Calculated properties

* monoclinic C5H5ClCuN3O2 (No. 14): r²SCAN+rVV10 bulk over shear modulus 2.99, longitudinal sound speed 3.61 km/s, transverse sound speed 1.74 km/s, mean sound speed 1.95 km/s, Debye temperature 264 K, minimum lattice thermal conductivity 0.82 W/(m K)
* Co4PdIn5 (P4/mmm): r2SCAN electrons per atom (filled shells, In 5p) 2.3, band centre from the Fermi level (filled shells, In 5p) -4.06 eV
* Fr2Zn3I8 (Cm): r²SCAN+rVV10 mean Bader basin volume (Fr) 46.7 Å³, mean Bader basin volume (Zn) 15.5 Å³, mean Bader basin volume (I) 48.7 Å³
* trigonal Mn5Se8 (No. 164): r2SCAN elastic constant (C11) 92.9 GPa, elastic constant (C12) 27.4 GPa, elastic constant (C13) 18.6 GPa, elastic constant (C33) 47.7 GPa, elastic constant (C44) 17.9 GPa, elastic constant (C14) 0.3 GPa
* tetragonal Y5ZnIn4 (No. 123): r2SCAN electrons per atom (filled shells, In 5p) 2.3, band centre from the Fermi level (filled shells, In 5p) -2.18 eV
* rhombohedral Ca3Cu8Ga (No. 160): r2SCAN states at the Fermi level per eV per atom of its element (Ca 3d) 0.44, states at the Fermi level per eV per atom of its element (Cu 3d) 0.11, states at the Fermi level per eV per atom of its element (Ga 4s) 0.064, states at the Fermi level per eV per atom of its element (Ga 4p) 0.68
* orthorhombic V3Rh2Pt (No. 74): r2SCAN resistivity times mean free path along worst axis 14.4 ×10⁻¹⁶ Ω m², spin polarisation of current -2 %
* triclinic NaCuZr2F11 (No. 2): r²SCAN shifted to the HSE06 gap refractive index at 589 nm (at 52° from c) 1.44, refractive index at 589 nm (at 35° from b) 1.46, refractive index at 589 nm (at 14° from a) 1.47
* tetragonal V2Pt9Ga (No. 123): r2SCAN theoretical band gap with spin-orbit coupling 0.00 eV
* Na2MnGeS4 (I-4): r2SCAN energy of formation -1.02 eV per atom
* Zn2Se3O8 (C2/c): r2SCAN (remark: elastically unstable) elastic constant (C11) 41.4 GPa, elastic constant (C12) 35.9 GPa, elastic constant (C13) 26.3 GPa, elastic constant (C22) 87.6 GPa, elastic constant (C23) 25.4 GPa, elastic constant (C33) 70.9 GPa
* tetragonal SrRuPH (No. 129): r2SCAN nearest neighbours (Ru–P) 2.32 Å, nearest neighbours (Sr–H) 2.44 Å